Calculated properties

Formula, Space group, System, Method, Density of states within about 0.4 eV of the Fermi level [states/eV per atom]
Zr5Mo, P4/mmm, "tantalum-for-zirconium substitution (next to 4 Mo and 9 Zr), 1-in-20 replacement", r2SCAN+rVV10, 1.369
ZrCuGaGe, P4/nmm, -, HSE06, 0.404